Crystal; Symmetry; Case; Theory; Remark; Result
clean AlN(10-10) surface; -; Co atom (bonded to 7 C, and to Al of the surface) of intact adsorbed CoCp(CO)2, coverage = 1.08/nm2; r2SCAN+rVV10; -; "min. Co-C bond distance 1.66 Å; longest Co–C bond length 2.11 Å; adsorbate–surface Co–Al bond length 2.73 Å; vertical offset Δz from the highest non-H atom of the pre-adsorption surface 2.3 Å"
Ta; Im-3m; Co_Ta at a ⟨100⟩-type edge dislocation, dislocation with b = ⟨100⟩ lying along ⟨011⟩ in the (011) slip plane, defect–image distance 9.3 Å along the line; r2SCAN on PBEsol geometries; this method missed its lab check; segregation energy to the dislocation, sign chosen so that positive means attraction 1.69 eV
clean (110) face of GaAs; -; "reaction Ga(CH3)3(g) → Ga(CH3)2* + CH3* (dissociative adsorption; Ga(CH3)2 goes to the Bi atom and CH3 to the Ga atom) at two bonded surface atoms (bare Ga and bare Bi), cell cross-section 1.35 nm² parallel to the surface"; HSE06-D3(BJ)//r2SCAN+rVV10; not checked against measurements; "adsorption energy before reaction, E(adsorbed) − E(separated) -0.73 eV; energy of the product relative to the separated reactants -1.31 eV"
Ge-H bond cleavage of cluster Ge(SiH3)3-H (SiGe model) by OH⁻(aq) with N(CH3)4⁺(aq); -; 3 extra explicit water molecules, etchant 1 M with components pre-complexed, second non-lowest alternative, associative route; PBE0-D3(BJ)/SMD//B3LYP-D4; "this method missed its lab check; ωB97M-V's barriers for Ge and SiGe are far above those from measured etch rates"; ΔG‡ at 25 °C (maximum rise in G from the reactants or any prior minimum) 119.7 kJ/mol
CoSi2; Fm-3m; (111) cleavage through a layer of substitutional Sb on Si sites, fluorite prototype, 2.05 Sb/nm² or 1 per 4 primitive cells in the plane, uncharged cell, cleavage between planes with d = 1.53 Å, Si outermost on both fracture surfaces; PBEsol on rescaled r2SCAN geometries; not checked against measurements; "change in the work of rigid separation from the pure host value, per antimony atom -1.57 eV; maximum traction under rigid separation (estimated at the r2SCAN peak-traction opening) 25.2 GPa; relative change in maximum cleavage stress with respect to the pristine crystal, estimated at the separation where the r²SCAN traction peaks -13.7 %"
elementary step Al(CH3)2* → Al(CH3)* + CH3* on the Al-terminated D0₂₃-ZrAl3(110) slab; -; -; r2SCAN+rVV10//rev-vdW-DF2; this method puts whole depositions too far uphill; reaction energy relative to isolated adsorbed species, without coadsorbate interactions -0.11 eV
β-Si3N4(0001) with 6.0 NH2/nm² and 6.0 NH/nm²; -; gain peak (mostly the antisymmetric N-H stretch of hydrogen-bonded NH2 bonded to Si) in the infrared difference spectrum (after less before, reacting groups only, field normal to the surface, 20 cm-1 line width) of the step N-H* + RuCp2 → N-Ru(C5H5)* + CpH, cell covering 1.5 square nanometres; r2SCAN+rVV10; "not checked against measurements; the product may have lower forms"; increase in infrared intensity per cell (equivalent single line of the same height) 18 km/mol
4H-CSi; -; complex of vanadium on the silicon site and a vacant carbon site, hexagonal (h) C site and quasicubic (k) Si site, spin moment 1 μB (q = +2) and 2 μB (q = +1), metastable at q = +1; HISS; this method missed its lab check; "(+2/+1) thermodynamic transition level above the valence band edge 0.44 eV; (+2/+1) thermodynamic transition level below the conduction band edge 3.24 eV"
an extra In atom in amorphous Y2O3; -; charge 0, mean over cells' lowest sites; DFT-r2SCAN; "not checked against measurements; a learned potential made the glass"; "E_sol vs. bulk In 1.80 eV; solution energy (atomic In reference) -0.60 eV"
Sn diffusion along the coincidence interface between Cu (111) and Ti (0001); -; CSL-type match of 4:3 surface cells, in-plane rotation 30°, Ti strain -0.6% and -0.6%; DFT-r2SCAN; "this method missed its lab check; an idealized interface"; segregation energy referenced to the solute's lowest-energy site in bulk Cu (negative values favor segregation) -0.25 eV
amorphous GeSe; -; reaction Ge-Se + HF → Ge-F + H-Se of one molecule with one Ge-Se bond, at one 2.37 Å bond picked as typical, with the attacked Ge bonded to 2 Se and 2 Ge, and the leaving Se to 2 Ge at an angle of 107° to the bond; r2SCAN+rVV10; "this method missed its lab check on reaction energies; a learned potential made the glass"; overall reaction energy from the free gas molecule and guest-free glass to the product (negative if downhill) 0.44 eV
monoclinic ZrO2(-111), initially bare, with O replaced by 2 F at 6.8 per nm²; -; recoil ejection of ZrF from the surface, single trajectory, E_recoil = 14.21 eV, ZrF with its bridging ligands kicked collectively along the outward normal, 4 Zr–O + 3 Zr–F + 1 F–Zr bonds to the surface, Zr depth 2.95 Å below the top atom, cell area 1.33 nm², 0 K, leaving fragment = kicked atoms + ligands still attached − any lost; r2SCAN molecular dynamics; may be off, as the trajectory didn't conserve energy well; "rise of the departing fragment at a time of 107.62 fs 3.51 Å; rise of the departing fragment at a time of 136.34 fs 4.02 Å; rise of the departing fragment at a time of 175.34 fs 4.51 Å; rise of the departing fragment at a time of 217.34 fs 5.02 Å; rise of the departing fragment at a time of 253.34 fs 5.51 Å"
bromine-passivated silicon (001) surface with 2×1 periodicity; -; neutral Bi atom on Si's site, cell cross-section 2.36 nm² parallel to the surface; r2SCAN+rVV10; this method missed its lab check; "segregation energy from layer 9 to the surface layer, negative if favorable -0.54 eV; E(layer 2) − E(layer 9) -0.26 eV; energy of the atom in the third layer between the dimer rows relative to the ninth layer -0.15 eV; E_seg, 9th → 3rd layer, under a dimer row (negative if favorable) 0.03 eV; energy of the atom in the fourth layer between the dimer rows relative to the ninth layer -0.20 eV; segregation energy to the 4th atomic layer from the 9th, under a dimer row (negative = energetically favored) 0.12 eV"
initially clean amorphous Al2O3 after adsorption of 0.9 HBr/nm²; -; simulation cell with a 1.11 nm² cross-section parallel to the surface; r2SCAN+rVV10; "a rebuilt layer, which a real surface needn't reach; from a provisional projection; one patch of a glass that a learned potential made"; "⟨ICOHP⟩ of Br–Al bonds, added Br bound to 1 Al -7.18 eV; ICOBI_avg (Br–Al) for added Br with 1 Br–Al bonds 0.95"
CH3CHCH2 adsorbed on Si-terminated IrSi(011) (axes b < a < c) precovered with 5.1 Cl per nm²; -; 1.57 nm² cell; RPBE//rev-vdW-DF2; the same calculation in rev-vdW-DF2 missed its lab check on clean surfaces; "Ead (negative = bound) 0.82 eV; shift in adsorption energy vs. the clean surface (positive if weaker) 1.07 eV"
gaseous AlCl2(dmae); -; name: dichloro(2-dimethylaminoethoxo)aluminium; binary-encounter-Bethe (BEB) theory on G0W0 levels//ωB97X-D3(BJ); not checked against measurements; "Maxwellian electron-impact ionization rate coefficient at Te = 2 eV 4.2e-16 m³/s; Maxwellian electron-impact ionization rate coefficient at Te = 3 eV 4e-15 m³/s; Maxwellian electron-impact ionization rate coefficient at Te = 5 eV 2.9e-14 m³/s; Maxwellian electron-impact ionization rate coefficient at Te = 10 eV 1.6e-13 m³/s"
SiH3SiH2 on Rh(211) in the presence of preadsorbed acac (1.7 ligands/nm²); -; 1.78 nm² cell, acac: acetylacetonate; optB88-vdW//rev-vdW-DF2; the same calculation in rev-vdW-DF2 missed its lab check on clean surfaces; formation energy referenced to gas-phase SiH4 and H2 -1.60 eV
surface reaction Si3H8* → SiH3SiHSiH3* + H* on the silicon-terminated (111) face of C54-phase TiSi2 at an initial N(CH3)2 coverage of 3.7 per nm²; -; 1.36 nm² of surface per periodic cell; rev-vdW-DF2; "this method missed its lab check on clean surfaces' barriers; the layer rearranges into a higher form than its reference, and a lower one may exist; any barrier to entering the layer is left out"; transition-state energy relative to the gas-phase reactant 0.16 eV
(101) surface of α-cristobalite SiO2 with 4.9 Q³ silanols/nm²; -; "band of the Si-O stretch of OH bonded to Si (mixed with the motion of the slab's own bonds; bend of OH bonded to Si; the higher in wavenumber of 2 such; 3 modes per cell) at the reacting site before the step O-SiMe3* + [AlMe2(OiPr)]2 → O-Al2Me3(OiPr)2* + SiMe4 (earlier: SiMe3(NMe2) binds at O-H and loses NMe2 as HNMe2), cell covering 1.6 square nanometres"; DFT-PBEsol; not checked against measurements; infrared intensity per cell for polarization perpendicular to the surface 10 km/mol
gas-phase formation of WH3(CH3)3 and CH4 from WH2(CH3)4 and H2 by protonolysis; -; -; PBE0-D3(BJ)//ωB97X-D3(BJ); the same calculation in ωB97M-V missed its lab check on activation energies; activation enthalpy at 298 K relative to the separated reactants on the singlet surface 43.2 kJ/mol
amorphous LaAlO3; -; reaction La-O + H2 → La-H + H-O of one molecule with one La-O bond, mean over 3 typical bonds; PBE0-D3(BJ) on r2SCAN+rVV10 geometries; "the same calculation in r2SCAN+rVV10 missed its lab check on reaction energies; a learned potential made the glass; the search is unsure in glasses with a metal; at some sites the attacked bond doesn't fully break; at some sites it includes a lasting rearrangement of the glass"; overall reaction energy from the free gas molecule and guest-free glass to the product (negative if downhill) 1.38 eV
C; Fd-3m; Nb on C's site, charge -1, spin 1, about Td symmetry, nucleus: C with 4 C at 1.54 to 1.56 Å, 2.96 Å from the atom with the most spin, mean of 12 alike; DD-PBE0 on HSE06 geometries; -; "¹³C Fermi contact term a 1.54 MHz; b(¹³C) (where A∥ = a + 2b) 0.58 MHz; atomic spin population (Voronoi partitioning) 0.007 electrons"
self-trapped holes (a peroxide at charge +2) in amorphous Ga-Zn oxide (Ga:Zn = 1:2); -; on atoms within a few Å of an O site at the VBM, initial O–Zn bond lengths 1.94, 1.95, 1.99 and 2.04 Å; DFT-r2SCAN; "a learned potential made the glass; not checked against measurements, and a related check on crystals missed; a single hole may be bound too weakly; one site in one model; the holes would rather be in the valence band"; "(+2/+1) thermodynamic transition level below the conduction band edge 2.35 eV; (+1/0) thermodynamic transition level below the conduction band edge 1.76 eV; (+2/+1) thermodynamic transition level above the valence band edge -0.79 eV; (+1/0) thermodynamic transition level above the valence band edge -0.20 eV"
a-GaZnO (Ga:Zn = 5:1); -; O atom (bonded to 2 Ga and 1 Zn at 1.85 to 1.99 Å), quenched structure 6, no defects; DFT-r2SCAN; "such values missed their lab check; a learned potential made the glass"; "C_Q (e²qQ/h) of ¹⁷O 5.00 MHz; asymmetry ηQ of the quadrupole coupling tensor 0.80"
SiO2 on the polar faces of Al0.25Ga0.75N; -; "Ga atom (bonded to 3 N at 1.93 to 2.00 Å and 1 O at 2.10 Å; 0.0 Å from the defect's centre; 0.7 Å into the Al0.25Ga0.75N from the interface at the metal face (0001) of Al0.25Ga0.75N) at a Ga dangling bond (backed by three N) (charge +1; 0.7 Å into the Al0.25Ga0.75N from the interface at the metal face (0001) of Al0.25Ga0.75N) in a stack"; PBEsol ΔSCF on HSE06 geometries; "atoms' shifts narrowly missed their lab check; one small model of the interface"; "ΔBE (Ga 2p, same atom, with defect minus without) 1.45 eV; Ga 2p core-level shift in the initial-state approximation, with respect to the same atom in the absence of the defect 1.35 eV; final-state (screening) contribution to the Ga 2p binding energy shift relative to the same atom in the defect-free structure 0.10 eV"
MgO; Fm-3m; Al on Mg's site next to B on Mg's site, charge +1, spin 1/2, about Cs symmetry, nucleus: O with 1 B at 1.53 Å and 5 Mg at 2.09 to 2.39 Å, 1.53 Å from the atom with the most spin, mean of 2 alike; r2SCAN on HSE06 geometries; in a test radical the isotropic part was over 25% off the all-electron value; "¹⁷O Fermi contact term -70.8 MHz; axial component of the ¹⁷O hyperfine tensor, (A∥ − A_iso)/2 -6.20 MHz"
amorphous In-Ga oxide (In:Ga = 1:2); -; "In atom (neighbours O at 2.09, 2.11, 2.16, 2.18, 2.22 and 2.29 Å; nearest metal Ga at 2.88 Å; 4.66 Å from the defect) at an O vacancy with one H 2.5 Å away (charge 0; as H on metal; the missing O was bonded to 1 In and 3 Ga; the metals nearest to the vacant site are Ga at 1.8 Å, Ga at 2.0 Å, Ga at 2.3 Å, In at 2.6 Å and Ga at 3.2 Å)"; DFT-r2SCAN; "a learned potential made the glass; this form is never the stable one in HSE06"; "atomic s spin population ρs in the PAW sphere 0.002 electrons; p contribution to the atom's net spin in its projector augmented-wave (PAW) sphere 0.001 electrons; spin-up minus spin-down d occupation in the atom's PAW sphere 0.000 electrons"
diamond cubic Si; -; (Pt_Si + S_Si) complex, total magnetization (μB): 1 for q = +1, 2 for q = 0; DFT-HSE06; "the spin is unsure; such energies were too low in their lab check"; "photon energy of vertical emission on electron capture at charge +1, if radiative 0.33 eV; vertical photoionisation energy for electron release from charge state 0 0.57 eV; vertical optical emission energy, defect to valence band, charge 0 before capture 0.57 eV; E_abs for hole photoemission to the valence band from q = +1 (vertical) 0.81 eV"
clean Ge(001)-(2×1); -; "reaction SiCl4(g) → SiCl3* + Cl* (dissociative adsorption; the two halves go to neighbouring atoms of two dimers in one row) at whichever two nearby dimer atoms give the lowest path (bare Ge and bare Ge), cell cross-section 2.56 nm² parallel to the surface"; transition-state theory on rev-vdW-DF2//r2SCAN+rVV10; "r2SCAN+rVV10 missed its lab check on barriers; a lower path may exist"; "log10 r (r in s⁻¹ per free site), from the gas phase at 1 Torr and 300 °C 0.9; log10 r (r in s⁻¹ per free site), from the gas phase at 1 Torr and 400 °C 1.0; log10 r (r in s⁻¹ per free site), from the gas phase at 1 Torr and 500 °C 1.1; log k (base 10, s⁻¹) referenced to the adsorbed state, T = 300 °C 8.7; log k (base 10, s⁻¹) referenced to the adsorbed state, T = 400 °C 9.2; log k (base 10, s⁻¹) referenced to the adsorbed state, T = 500 °C 9.6"
interstitial H in amorphous In-Sn-Zn oxide (In:Sn:Zn = 1:1:1); -; -; HSE06 + transition-state theory with r2SCAN prefactors; "a learned potential made the glass; the activation energy is too high, to judge by measurements on In-Ga-Zn oxides"; standard deviation over samples of the activation energy of the defect's diffusivity at charge +1, 100 to 400 °C 0.16 eV
conversion of aqueous [Au(C2HO4)(H2O)3]²⁺ to [Au(C2O4)(H2O)2]⁺ and H⁺ accompanied by loss of one H2O; -; ligand, in any protonation state: oxalate; PBE0-D3(BJ)/SMD//B3LYP-D4 with no outer waters and a literature proton hydration energy; "the same calculation in ωB97M-V/SMD missed its lab check; the method's mean absolute error on like measurements is 4.1 log units"; pK_a at 25 °C -19.0
ordered Hf0.5Zr0.5O2; Pc; (Al_Hf + W_Hf) complex, polar orthorhombic phase, Hf and Zr in alternate (001) planes, charge -1, spin 1, about C1 symmetry, nucleus: W with 7 O at 1.98 to 2.31 Å, part of the defect and with the most spin; PBEsol on HSE06 geometries; "transition-metal guests' couplings missed their lab check; much of the isotropic part may be the PAW potential's error; the PAW potential made test molecules' isotropic parts too large; the orbital term is left out, and may be large; the isotropic part lacks core polarization"; isotropic component of the ¹⁸³W hyperfine interaction -112 MHz